Simulation summary

Task: estimate the r2SCAN result for Mg3SeS2 (C2/c).
Answer: density 3.24 g/cm³, energy above competing phases 16 meV/atom and cohesive energy 3.85 eV/atom

Q: What does HSE06 give for Y3GaO6 (Cmc21)?
A: The net magnetic moment is 0.00 μB per atom.

Task: estimate the r2SCAN result for Ti2ON (P4/mmm).
Answer: volume 9.6 Å³ per atom

Q: What does r2SCAN give for CaBi4O9 (P2/c)?
A: The density-of-states mass of the electrons is 1.67 mₑ, the density-of-states mass of the holes is 3.20 mₑ, the electrons' least distance to the next band, among the states near their edge is 0.07 eV, the electron mass in the lightest direction is 0.67 mₑ, the electron mass in the heaviest direction is 5.32 mₑ and the distance from the electrons' edge to the other spin's is 0.00 eV.

Q: What does r2SCAN+rVV10 give for GaAl4Sb5 (312) (I-4)?
A: The surface energy is 0.75 J/m².

Task: estimate the r2SCAN+U with independent particles and r2SCAN+U's gap, at long wavelengths result for YMoO3 (Pnma).
Answer: long-wave birefringence by independent particles 0.079 and long-wave refractive index by independent particles 2.23

Q: What does HSE06 give for langasite-type Sr3Fe3TaSi2O14 (remark: the magnetic order is undecided)?
A: The net magnetic moment is 0.22 μB per atom.

Q: What does r2SCAN give for BaIn2F8 (C2/m)?
A: The net magnetic moment is 0.00 μB per atom.

Q: What does r2SCAN give for Mg2GaCr3S8 (R-3m)?
A: The free path beyond which half of the heat is carried at 300 K by the Boltzmann equation in r2SCAN is 126.5 nm and the share of the heat-carrying phonons' scattering that is by four-phonon collisions at 300 K by the Boltzmann equation in r2SCAN is 4.3 %.

Q: What does AMSET without the carriers' screening of phonons (r2SCAN's bands fitted to HSE06's, with spin-orbit coupling) give for SrBiO3 (P21/c)?
A: The share of polar phonons in the pure crystal's scattering of holes at 600 K is 97 %, the ratio of the best axis's peak power factor with holes at 600 K by AMSET to the worst axis's at that doping is 1.4, the peak power factor with holes at 600 K by AMSET along the best axis is 12.4 μW/(cm K²), the conductivity with 10¹⁹ holes per cm³ at 600 K by AMSET is 8 S/cm and the mobility with 10¹⁹ holes per cm³ at 600 K by AMSET is 5 cm²/(V s).

Q: What does r2SCAN give for SrY2Si3O10 (P-1)?
A: The net magnetic moment is 0.00 μB per atom.

Task: estimate the r2SCAN+rVV10 result for Sc3MgAu4 (12-38) (R-3m).
Answer: surface energy 1.52 J/m²

Q: What does r2SCAN give for YTi2N3 (I4/mmm)?
A: The volume is 11.3 Å³ per atom.

Task: estimate the r2SCAN result for Sc5MgIn3 (P63/mcm).
Answer: mean absorption of a small sphere in water from 400 to 700 nm 18.7 μm² per μm³

Q: What does r2SCAN give for Ho2RuIr3 (P63/mmc) (remark: 4f levels left out)?
A: The calculated band gap is 0.00 eV.

Q: What does a symmetry test for polarity (on r2SCAN's structure) give for MgZn4Se5 (I-4)?
A: The ideal switching field is 0 MV/cm.